DFT results

ZrN [Fm-3m], B randomly substituted for N, 2.9 per 100 lattice sites, or 6% of the N sites / PBEsol / d<sub>min</sub>(B–B): 3.24 Å / minimum B–N nearest-neighbor distance: 3.22 Å / minimum B–Zr nearest-neighbor distance: 2.29 Å / d<sub>min</sub>(N–N): 3.16 Å / minimum N–Zr nearest-neighbor distance: 2.26 Å / d<sub>min</sub>(Zr–Zr): 3.19 Å